First-principles data

| compound | case | theory | remark | Bader charge on O in the ground state [e] | Bader charge of O with the core hole (hole charge included) [e] | adsorbate's uptake of Bader electrons in response to core ionisation (overstates the charge transfer) |
|---|---|---|---|---|---|---|
| α-cristobalite SiO2(101) with 4.9 single silanols per nm² | O atom (in C4H15HfN2O3Si; bonded to H and Hf; one of 2 alike) of the adsorbed product of the step Hf-O-H* + SiH(NMe2)3 → Hf-O-SiH(NMe2)2* + HNMe2 (earlier: HfCl4 binds at O-H and loses Cl as HCl, then H2O replaces the grafted group's Cl with OH, releasing HCl (three times)), coverage 0.61 per nm² | r2SCAN on r2SCAN+rVV10 geometries | the product may have lower forms | -1.30 | -0.80 | 0.14 |